When the H₃PO₄-induced splitting of the Si–N bond in a water-solvated silicon nitride cluster (SiF₃-NHSi(OH)₃) (3 additional explicit water molecules, 1 M etchant, associative mechanism) is calculated with ωB97M-V/SMD//B3LYP-D4 (remark: this method missed its lab check), the electronic energy change from the separated reactants to the fourth transition state (transfer of hydrogen) is -101.4 kJ mol⁻¹, the electronic energy of INT4 (adduct) relative to the separated reactants is -103.6 kJ mol⁻¹, the electronic energy of TS5 (Si–N bond cleavage) relative to the separated reactants is -70.7 kJ mol⁻¹ and the E_elec(PC) rel. to isolated reactants is -121.8 kJ mol⁻¹. We ran ωB97M-V/SMD//B3LYP-D4 on the Si-N cleavage reaction in silicon nitride wet etching by aqueous HF₂⁻ (model cluster SiF₃-N(SiH₃)₂) (6 additional explicit water molecules, 1 M etchant, associative mechanism) (remark: this method missed its lab check) and found that its electronic energy of TS4 (Si–N bond cleavage) relative to the separated reactants is -101.1 kJ mol⁻¹ and its E_elec(PC) rel. to isolated reactants is -120.8 kJ mol⁻¹.